{"compound": "GaAs (001) (clean, c(4x4) alpha phase)", "system": "neutral C atom on As's site, in-plane supercell area 1.28 nm²", "method": "RPBE//r²SCAN+rVV10", "remark": "r2SCAN+rVV10 missed its lab check; may include the trapping of the dopant's carrier", "segregation energy from the eighth atomic layer to the top atomic layer (negative if favourable) [eV]": 0.52, "segregation energy from the eighth atomic layer to the second atomic layer (a fourfold site) (negative if favourable) [eV]": -0.15, "segregation energy from the eighth atomic layer to the second atomic layer (a fourfold site next to two anions) (negative if favourable) [eV]": 0.30, "segregation energy from the eighth atomic layer to the second atomic layer (a threefold site) (negative if favourable) [eV]": 0.56, "segregation energy from the eighth atomic layer to the second atomic layer (a threefold site next to one anion) (negative if favourable) [eV]": 0.32, "segregation energy from the eighth atomic layer to the fourth atomic layer (negative if favourable) [eV]": -0.29}